Computed values

| Crystal | Space group | Functional | Remark | ΔE relative to the NiAs-type structure [meV/atom] |
|---|---|---|---|---|
| NbS (niobium monosulfide) | Fm-3m, No. 225 | LDA (VWN) | doubtful: it includes the strain energy of another functional's geometry | 481.4 |